Calculated properties

Crystal; Symmetry; Case; Method; Calculated band gap [eV]
(11-20) rhombohedral GaAuTe₂ surface; R3m; d_slab = 6.8 Å; GGA-PBEsol; 0.25